{"formula": "(101) surface of α-cristobalite SiO₂ with 4.9 Q³ silanols/nm²", "case": "band of the Si-O stretch of OH bonded to Si (mixed with the motion of the slab's own bonds; the higher in wavenumber of 2 such; 2 modes per cell) at the reacting site after the step O-Hf(C5H5)(OH)2* + H2O → O-Hf(OH)3* + CpH (earlier: HfCp(NMe2)3 binds at O-H and loses NMe2 as HNMe2, then H2O replaces the grafted group's NMe2 with OH, releasing HNMe2 (twice)), slab model with a cell area of 1.6 nm²", "xc": "DFT (PBEsol)", "remark": "not checked against measurements; the product may have lower forms; rough, from few k-points", "sum of the two in-plane components of the infrared intensity per cell [km/mol]": 140}